{"compound": "zinc-blende GaAs", "space_group": "F-43m", "system": "interstitial W, charge +2, spin 1, about C3v symmetry, nucleus: As with 4 Ga at 2.38 to 2.47 Å, 5.07 Å from the atom with the most spin, mean of 3 alike", "method": "r2SCAN on HSE06 geometries", "arsenic-75 quadrupolar coupling constant CQ [MHz]": 58.6, "Voronoi atomic spin population ρ [electrons]": 0.020}
{"compound": "4H-SiC", "space_group": "P6_3mc", "system": "As-H pair (As_Si–H_i), quasi-cubic (k) Si site, total magnetic moment 1 μB for q = +1 and 0 μB for q = 0, metastable configuration for q = +1", "method": "HSE", "remark": "one charge is never the lowest (negative U)", "donor level (0/+) above Ev [eV]": 0.64, "donor ionization energy (0/+) [eV]": 2.50}
{"compound": "amorphous In-Ga oxide (In:Ga = 2:1)", "system": "O atom (bonded to 3 In and 1 Ga at 1.94 to 2.34 Å), defect-free, quenched sample 6", "method": "LAK on r2SCAN geometries", "remark": "such values missed their lab check; a learned potential made the glass", "¹⁷O NMR quadrupolar coupling parameter C_Q [MHz]": -2.52}
{"compound": "zircon (ZrSiO4)", "system": "migration of the Sb interstitial, path: the lowest for long-range travel along one line, charge +3", "method": "r²SCAN", "remark": "not checked against measurements", "Em [eV]": 1.72, "migration volume ΔVm = ∂Em/∂P [Å^3]": -2.0, "slope of migration energy vs. tensile biaxial strain in the (001) plane [meV/%]": 20, "strain derivative of the migration barrier for uniaxial stress along [100] (tensile strain positive) [meV/%]": 10}
{"compound": "supported Ni_5 cluster on 1L PtSe2 (1T polytype)", "system": "lowest-lying isomer found, unreacted with the support", "method": "rev-vdW-DF2", "remark": "the same calculation in r2SCAN+rVV10 missed its lab check; rests on an intact structure that is metastable against reacting with the surface; the flat form isn't level", "average adatom–adatom binding energy per atom of the cluster, isolated-adatom reference (positive = attractive) [eV]": 0.33, "adatom detachment energy (one atom, final state an isolated adatom) [eV]": 0.69, "formation energy per atom relative to the bulk metal [eV]": 1.60, "fragmentation energy into adsorbed clusters of 3 and 2 atoms [eV]": 0.87}
{"compound": "substitutional F on the O site in amorphous In-Zn-O (In:Zn = 5:1)", "system": "O site originally coordinated by two Zn at 1.97 and 2.01 Å and two In at 2.16 and 2.18 Å", "method": "HSE", "remark": "a learned potential made the glass; not checked against measurements; one site in one model", "Fermi level, counted upwards from the conduction band minimum, at which the ion takes two electrons and parts into a neutral O vacancy and a distant ion (charge +1) [eV]": 1.29}
{"compound": "bare Mo(110)", "system": "one impact of a neutral 50 eV Ar atom, incident along the normal, on a line that passes 0.87 Å from Mo at the top and 0.84 Å from Mo 2.1 Å below the top, slab at 0 K, depths below the host's highest atom, negative above it", "method": "r2SCAN molecular dynamics", "remark": "one trajectory, not a mean", "total kinetic energy of the slab atoms after 143.1 fs [eV]": 8.80, "total kinetic energy of the slab atoms after 437.1 fs [eV]": 5.94}
{"compound": "Hf(0001)/w-Al0.75Y0.25N(0001)/Hf(0001) junction in short circuit", "system": "8 cation planes thick, ordered alloy with zigzag chains of the rarer cation, hcp Hf strained to fit the film, single domain, at the interface that the polarization points toward", "method": "r2SCAN+rVV10", "remark": "not checked against measurements; the electrode is strained by up to 5.0%; an interface reacted", "interfacial Y–Hf contact density (Y in the film, Hf in the electrode) [per nm²]": 8.1, "minimum Y(film)–Hf(electrode) interatomic distance d_min [Å]": 3.30, "average Y–Hf contact length (Y in the film, Hf in the electrode) [Å]": 3.30}